First-principles data

Q: What does r2SCAN+rVV10 with HSE06 band edges give for the Al2O3 (100) (C2/m)/BaS (100) (Fm-3m) interface?
A: The valence band step from BaS to Al2O3 is -2.67 eV and the conduction band step from BaS to Al2O3 is 0.904 eV.